Calculated properties

r2SCAN run on Mn3Si (space group Pm-3n), on the lattice of Mo3Si finished: average DOS within approximately ±0.2 eV of the Fermi level = 0.657 states/eV per atom, spin polarization around the Fermi energy = -50.00 %, highest spin moment of any atom = 3.673 μB; vs experiment: unstrained Mn3Si (Heusler type, Fm-3m): ordered moment 2 μB (for Mn, Mn I site, approximate)